First-principles data

ZnAl8As9 in I-4m2, tetragonal, (211)-oriented surface by r2SCAN meta-GGA -> surface energy 0.9 J/m2
BaNiC2 in Amm2, orthorhombic, (111)-oriented surface, spin polarisation off by r2SCAN meta-GGA (remark: may be polar) -> surface energy 0.8 J/m2
tetragonal BiOI in P4/nmm, (001) surface by r2SCAN+rVV10 -> surface energy 0.1 J/m2
BaRu4B4 in P4_2/n, tetragonal, (110)-oriented surface by r2SCAN meta-GGA -> surface energy 1.5 J/m2
BeTiN2 in P-3m1, trigonal, (0001)-oriented surface by r2SCAN+rVV10 -> surface energy 0.6 J/m2
B19 WIr in Pmma, orthorhombic, (101)-oriented surface by r2SCAN meta-GGA -> surface energy 3.5 J/m2
BaHo2PdO5 in P4/mbm, (110) surface by r2SCAN meta-GGA -> surface energy 1.5 J/m2
AgScSe2 in P-3m1, trigonal, (10-11)-oriented surface by r2SCAN+rVV10 -> surface energy 0.6 J/m2
CsNO2 in P21/c, (010) surface by r2SCAN+rVV10 -> surface energy 0.2 J/m2
inverse perovskite La3SnN, (211)-oriented surface by r2SCAN+rVV10 -> surface energy 1.1 J/m2
rammelsbergite (NiAs2), (101)-oriented surface, spin polarisation off by r2SCAN+rVV10 -> surface energy 0.9 J/m2
Ca6InSbO2 in Fm-3m, cubic, (110)-oriented surface by r2SCAN meta-GGA -> surface energy 0.9 J/m2